Calculations on Bi2WO6 (space group Aea2) (+1.6% uniaxial strain along [001]) with SevenNet-0 (machine-learned potential) yield a strain-induced change in total energy of 1.337 meV per atom and a σ (uniaxial, tension positive) of 1.803 GPa.
Calculations on FeCoB (space group Ima2) (-3% biaxial strain in the (001) plane) with PBE (remark: doubtful) yield a strain-induced change in total energy of 24.07 meV per atom.
With PBE, we obtain for LuAl3O6 (space group No. 146) ((11-20) plane strained biaxially by +0.75%) a strain-induced change in total energy of 1.022 meV per atom and an average in-plane stress (σ_xx + σ_yy)/2 (tensile > 0) of 2.416 GPa.
With PET-OMat-S (machine-learned potential), we obtain for In2GaS3 (space group No. 71) ((001) plane strained biaxially by +0.75%) a strain-induced change in total energy of 0.649 meV per atom and an average in-plane stress (σ_xx + σ_yy)/2 (tensile > 0) of 0.623 GPa.
Calculations on zinc-blende GaSb (space group F-43m) (+1.6% biaxial strain in the (110) plane) with PBE+D4 yield a strain-induced change in total energy of 5.505 meV per atom and an average in-plane stress (σ_xx + σ_yy)/2 (tensile > 0) of 1.625 GPa.
Calculations on BaSnNb2O6 (space group No. 123) ((001) plane strained biaxially by -2%) with PBEsol (remark: doubtful) yield a strain-induced change in total energy of 14.84 meV per atom.
With PBE, we obtain for MgCd3Zn4O8 (space group P3m1) (+1.5% biaxial strain in the (0001) plane) a strain-induced change in total energy of 2.742 meV per atom and an average in-plane stress (σ_xx + σ_yy)/2 (tensile > 0) of 2.180 GPa.
With PET-MAD-S 1.6+D3(BJ) (machine-learned potential), we obtain for In3GaN4 (space group Pm) (+2% biaxial strain in the (010) plane, other dimensions held) a strain-induced change in total energy of 12.13 meV per atom and an average in-plane stress (σ_xx + σ_yy)/2 (tensile > 0) of 6.544 GPa.
Calculations on TaNb2N3 (space group No. 38) (uniaxial strain ∥ [010]: +1.5%) with MACE-MPA-0 (machine-learned potential) yield a strain-induced change in total energy of 3.880 meV per atom and a σ (uniaxial, tension positive) of 7.570 GPa.
With PBE, we obtain for Y2Sc2AlIn3N8 (space group No. 3) (uniaxial strain ∥ [001]: -0.75%) a strain-induced change in total energy of 0.622 meV per atom and a σ (uniaxial, tension positive) of -2.100 GPa.
With PBE, we obtain for Cd2MgZnS2Se2 (space group No. 42) (uniaxial strain ∥ [010]: -1.6%) a strain-induced change in total energy of 1.187 meV per atom and a σ (uniaxial, tension positive) of -0.857 GPa.
With PBE+D3(BJ), we obtain for O1-NiO2 ((0001) plane strained biaxially by -0.75%) a strain-induced change in total energy of 1.483 meV per atom and an average in-plane stress (σ_xx + σ_yy)/2 (tensile > 0) of -2.952 GPa.
With PET-OMat-S (machine-learned potential), we obtain for TaMoCo6 (space group No. 187) (-2.25% biaxial (0001) strain at constant perpendicular cell length) a strain-induced change in total energy of 22.45 meV per atom and an average in-plane stress (σ_xx + σ_yy)/2 (tensile > 0) of -14.49 GPa.
With MACE-MPA-0 (machine-learned potential), we obtain for an atomically thin sheet of WMoSe4 (isotropic in-plane strain of +2%) a strain-induced change in total energy of 11.54 meV per atom and an average in-plane stress (tensile positive) of 2.730 N/m.
With PBE, we obtain for SnGe7Si2 (space group No. 160) (+2% biaxial (0001) strain at constant perpendicular cell length) a strain-induced change in total energy of 8.205 meV per atom and an average in-plane stress (σ_xx + σ_yy)/2 (tensile > 0) of 2.763 GPa.
With PBEsol, we obtain for Na2CoAlO4 (space group No. 12) (uniaxial strain ∥ [001]: -1.6%) a strain-induced change in total energy of 2.347 meV per atom and a σ (uniaxial, tension positive) of -4.767 GPa.
With PET-OMat-S (machine-learned potential), we obtain for GaAlN2 (space group No. 156) ((0001) plane strained biaxially by +1%) a strain-induced change in total energy of 3.005 meV per atom and an average in-plane stress (σ_xx + σ_yy)/2 (tensile > 0) of 4.151 GPa.
Calculations on LiNbO3 (space group P21/c) (-3% uniaxial strain along [010]) with PET-MAD-S 1.6 (machine-learned potential) yield a strain-induced change in total energy of 3.063 meV per atom and a σ (uniaxial, tension positive) of -2.677 GPa.
Calculations on Mo7Ag (space group No. 12) (+2% biaxial (001) strain at constant perpendicular cell length) with PET-OMat-S (machine-learned potential) yield a strain-induced change in total energy of 19.20 meV per atom and an average in-plane stress (σ_xx + σ_yy)/2 (tensile > 0) of 9.206 GPa.
Calculations on In3PAsSb (space group No. 8) ((001) plane strained biaxially by -1.2%) with PBEsol yield a strain-induced change in total energy of 2.266 meV per atom and an average in-plane stress (σ_xx + σ_yy)/2 (tensile > 0) of -1.025 GPa.
Calculations on W3MoS8 (space group P-6m2) (-1.5% biaxial strain in the (0001) plane) with GFN1-xTB (tight binding) yield a strain-induced change in total energy of 5.594 meV per atom and an average in-plane stress (σ_xx + σ_yy)/2 (tensile > 0) of -3.588 GPa.
Calculations on BaCaTi2O6 (space group No. 225) ((111) plane strained biaxially by -1.5%) with r2SCAN yield a strain-induced change in total energy of 6.856 meV per atom and an average in-plane stress (σ_xx + σ_yy)/2 (tensile > 0) of -6.161 GPa.
With PBE, we obtain for an atomically thin sheet of NbWReS6 (uniaxially strained in-plane by +0.5%, normal to a shortest lattice vector) a strain-induced change in total energy of 0.262 meV per atom and a uniaxial stress as force per unit width (positive for tension) of 0.594 N/m.
With LDA, we obtain for Hg2STe (space group P-4m2) (+0.5% uniaxial strain along [001]) a strain-induced change in total energy of 0.060 meV per atom and a σ (uniaxial, tension positive) of 0.132 GPa.
With vdW-DF, we obtain for an atomically thin sheet of WMoS4 (uniaxially strained in-plane by +1%, normal to a shortest lattice vector) a strain-induced change in total energy of 1.122 meV per atom and a uniaxial stress as force per unit width (positive for tension) of 1.165 N/m.
Calculations on CdHgPCl (space group No. 25) ((010) plane strained biaxially by -2.4%) with MACE-MPA-0 (machine-learned potential) yield a strain-induced change in total energy of 5.954 meV per atom and an average in-plane stress (σ_xx + σ_yy)/2 (tensile > 0) of -1.416 GPa.
Calculations on ScGa2AlO6 (space group No. 146) ((0001) plane strained biaxially by +1.5%) with PBE (remark: doubtful) yield a strain-induced change in total energy of 5.598 meV per atom.
Calculations on wurtzite MgTe (space group P63mc) (+2.4% biaxial strain in the (0001) plane) with r²SCAN+D3(BJ) yield a strain-induced change in total energy of 7.807 meV per atom and an average in-plane stress (σ_xx + σ_yy)/2 (tensile > 0) of 1.559 GPa.
Calculations on D022 TaAl3 (space group I4/mmm) (+2% uniaxial strain along [110]) with PET-OMat-S (machine-learned potential) yield a strain-induced change in total energy of 4.833 meV per atom and a σ (uniaxial, tension positive) of 4.793 GPa.
Calculations on Sn3GeO8 (space group No. 71) ((100) plane strained biaxially by +1.5%) with rigid-ion Morse (force field) yield a strain-induced change in total energy of 6.610 meV per atom and an average in-plane stress (σ_xx + σ_yy)/2 (tensile > 0) of 6.090 GPa.
With GFN1-xTB (tight binding), we obtain for C (space group R-3m) (-1.2% biaxial strain in the (0001) plane) a strain-induced change in total energy of 11.96 meV per atom and an average in-plane stress (σ_xx + σ_yy)/2 (tensile > 0) of -18.89 GPa.
Calculations on CuGaSSe (space group No. 9) ((100) plane strained biaxially by +2.4%) with PET-MAD-S 1.6 (machine-learned potential) yield a strain-induced change in total energy of 9.758 meV per atom and an average in-plane stress (σ_xx + σ_yy)/2 (tensile > 0) of 3.186 GPa.